{"formula": "Pb3STe2", "sg": "Imm2, #44", "case": "using the Hg3STe2 cell parameters", "xc": "DFT-r2SCAN", "remark": "doubtful: the gap is so narrow that the bands may be crossed or inverted", "calculated minimum vertical band gap [eV]": 0.515}
{"formula": "Hg3Zn3Se4Te2", "sg": "Cm, #8", "case": "under 1 GPa pressure", "xc": "rMS-RPBEl", "remark": "doubtful: the gap is so narrow that the bands may be crossed or inverted", "calculated minimum vertical band gap [eV]": 0.121}